First-principles data

r2SCAN, with independent particles run on Re8CuSi5 (P4/mmm, tetragonal) finished: extinction coefficient κ of the film at a wavelength of 365 nm = 3.60, Re(ñ) of the film at 365 nm = 3.66